At the r2SCAN with semicore states level, an O atom (bonded to 1 In, 1 Ga and 2 Zn at 1.98 to 2.27 Å) in low-density non-crystalline InGaZnO4 (mass density 5.24 g/cm³) (pristine, quenched model 1) (remark: such values missed their lab check; a learned potential made the glass) shows a ¹⁷O C_Q of -4.26 MHz.